Computed values

- Si3GeC4 (Cm), Cm order with 33% unlike pairs: r2SCAN meta-GGA volume per atom 10.7 Å³ per atom